Computed values

DFT (LDA) predicts that CsKMg2SbAs [Imm2] has a calculated band gap of 1.10 eV.
HSE03 predicts that Cu2CaGeTe4 [I-42m] (-1.6% biaxial strain in the (100) plane) has a calculated band gap of 1.19 eV.
PBEsol+DMFT predicts that RhAl3 [Pm-3n] has a calculated band gap of 0.00 eV.
AM05 predicts that Pt3IrSi2 [P-4m2] has a calculated band gap of 0.00 eV.